Hg2 Mg1 Se2 Te8 Zn7 (#8) by hybrid DFT (HSE06) (remark: doubtful: it includes the strain energy of another functional's geometry) -> formation energy referenced to the R3m phases of HgZn4SeTe4 and HgMg4SeTe4 -12.67 meV per atom